Simulation summary

Formula  Symmetry  System  Functional  Result
Ta4Al3  P6/mmm  -  r2SCAN  magnetic moment 0.00 μ_B/atom
orthorhombic Ag$_7$V$_2$O$_2$Cl$_9$  Immm, orthorhombic  -  r2SCAN+U+rVV10  magnetic moment 0.00 μ_B/atom
cubic La-Pt-Cd compound LaPt$_4$Cd  F$\bar{4}$3m, cubic  compare: mixture  RPBE against the same mixture  E$_{RPBE}$(compound) − E$_{RPBE}$(competing-phase mixture) -76 meV/atom
cubic Eu-Re compound EuRe$_2$  Fd$\bar{3}$m, cubic  -  r2SCAN  enthalpy of formation 0.21 eV/atom
cubic Ti-V-Co compound Ti$_2$VCo  F$\bar{4}$3m, cubic  -  r2SCAN  computed band gap 0.00 eV
cubic Gd-Hf-Os compound GdHfOs$_2$  Fm$\bar{3}$m, cubic  -  r2SCAN  shear modulus 85 GPa; elastic modulus 220 GPa
monoclinic potassium lithium fluoride KLiF$_2$  C2/c, monoclinic  -  r2SCAN  enthalpy of formation -3.03 eV/atom
CdAu(CN)3  P21/m  -  r2SCAN  cell volume per atom 17.9 Å³/atom